Crystal  Symmetry  Theory  Remark  Calculated electronic band gap [eV]
SbAsTeSeS  P21/c  HSE06+D3  -  1.23
InSnBr4 (indium tin bromide)  C2/m, #12  DFT-r2SCAN  -  1.64
RuIrP2 (ruthenium iridium phosphide)  P21/m, #11  DFT-HSE06  -  0.00
intermetallic Ti2InSn  I4/mmm, #139  DFT-r2SCAN  -  0.00
LiAlTa2Nb2O12  Cmm2  DFT-HSE06  -  3.79
TcCu49Ge6  Pm  DFT-r2SCAN  -  0.00
intermetallic Os2GaAl3  C2, #5  DD-r2SCANH with spin-orbit coupling  -  0.76
RbPrSe4 (rubidium praseodymium selenide)  P4/nbm, #125  DFT-HSE06  4f levels left out  1.36
TlGe23Si11O72As  P1, #1  DFT-r2SCAN  -  3.53
NaHf2N3 (sodium hafnium nitride)  P-3m1, #164  DFT-HSE06  -  2.95
boron selenide  Cc, #9  DFT-HSE06  -  1.99
Ge5As4  C2/m, #12  DFT-HSE06  -  1.97